Task: estimate the LDA result for P42/nmc-phase ZrO2 whose cation sites are 12.5% Sc and whose O sites are 3.12% vacant, the vacancies compensating the dopant (on a (001) polar-phase template at 0% epitaxial strain, in its own energetically favored orientation, one Zr28Sc4O62 quasirandom configuration) (remark: the same calculation in r2SCAN+rVV10 missed its lab check).
Answer: mean strain-clamped static permittivity, electronic plus ionic 37.3, static ε^S_33 in the film frame, with the fourfold axis in the film plane 43.8, minimum principal static dielectric constant (clamped, constant strain) 22.3, intermediate principal static dielectric constant (strain-clamped) 41.7 and largest principal static dielectric constant at fixed strain 47.9

Task: estimate the r2SCAN+rVV10 result for tetragonal (P42/nmc) ZrO2 with Al on 12.5% of the cation sites and compensating vacancies on 3.12% of the O sites, with the dopants filling adjacent cation planes in turn, normal to the polar phase's c axis (stress-free, Zr28Al4O62 cell) (remark: this method missed its lab check; the cell is held, and may deform if free; functionals disagree widely).
Answer: mean strain-clamped static permittivity, electronic plus ionic 57.5, minimum principal static dielectric constant (clamped, constant strain) 19.7, intermediate principal static dielectric constant (strain-clamped) 51.3 and largest principal static dielectric constant at fixed strain 101.6

Task: estimate the LDA result for a rocksalt SrO/BaO (111) superlattice (2/2 cation-layer stacking, stress-free R-3m structure, a_pc ≤ b_pc ≤ c_pc, monodomain, fixed strain, T = 0 K) (remark: not checked against measurements).
Answer: average static permittivity ⟨ε_s⟩ 36.7, cross-plane static dielectric constant κ 33.1, static ε_r (E ∥ a) 36.7, b-axis static dielectric constant 36.7 and c-axis static dielectric constant 36.7

Q: What does GGA-PBEsol give for t-HfO2 (P42/nmc) co-doped on the anion sublattice with 3.12% N and 3.12% H (Hf32O60N2H2 supercell, cell shape and volume relaxed to zero stress) (remark: the same calculation in r2SCAN+rVV10 missed its lab check; linear only in small fields; functionals disagree widely)?
A: The mean strain-clamped static permittivity, electronic plus ionic is 82.3, the minimum principal static dielectric constant (clamped, constant strain) is 19.5, the intermediate principal static dielectric constant (strain-clamped) is 99.5 and the largest principal static dielectric constant at fixed strain is 127.8.

Task: estimate the HSE06 result for polar orthorhombic (Pca21) HfO2 with Sr on 6.25% of the cation sites and W on 6.25% of the cation sites (stress-free, one quasi-random Hf28Sr2W2O64 cell).
Answer: mean strain-clamped static permittivity, electronic plus ionic 24.2, clamped static relative permittivity along a (long axis) 20.1, ε_22^S (static) 26.8 and ε_cc(0) at fixed strain, c being the polar axis 25.7

Q: What does LDA give for perovskite BaZrO3 with 2 Nd for Ba and 1 Ba vacancy in 8 formula units (lowest arrangement found, stress-free, space group Pmm2, pseudocubic axes a ≤ b ≤ c, single domain at 0 K and fixed strain) (remark: the same calculation in r2SCAN+rVV10 missed its lab check; the cell is polar, so this may be a frozen ferroelectric's response)?
A: The average static permittivity ⟨ε_s⟩ is 34.4, the static ε_r (E ∥ a) is 31.1, the b-axis static dielectric constant is 31.6 and the c-axis static dielectric constant is 40.5.

Task: estimate the r²SCAN result for tetragonal (P42/nmc) HfO2 with Y on 12.5% of the cation sites and compensating vacancies on 3.12% of the O sites, with the dopants filling adjacent cation planes in turn, normal to the polar phase's b axis (stress-free, Hf28Y4O62 cell) (remark: the same calculation in r2SCAN+rVV10 missed its lab check; the tetragonal cell is distorted, and is tetragonal only on average).
Answer: mean strain-clamped static permittivity, electronic plus ionic 26.8, minimum principal static dielectric constant (clamped, constant strain) 22.6, intermediate principal static dielectric constant (strain-clamped) 26.5 and largest principal static dielectric constant at fixed strain 31.3

Q: What does GGA-PBEsol give for rock-salt MgO with 1 Zr on Mg sites and 1 Mg vacancy in a 16-formula-unit supercell (lowest-energy arrangement found, stress-free, space group I4/mmm, pseudocubic axes with a ≤ b ≤ c, single domain at 0 K, clamped strain) (remark: the same calculation in r2SCAN+rVV10 missed its lab check; r2SCAN+rVV10 misses the rise in permittivity seen in real (Be,Mg)O films)?
A: The average static permittivity ⟨ε_s⟩ is 12.0, the static ε_r (E ∥ a) is 11.9, the b-axis static dielectric constant is 11.9 and the c-axis static dielectric constant is 12.2.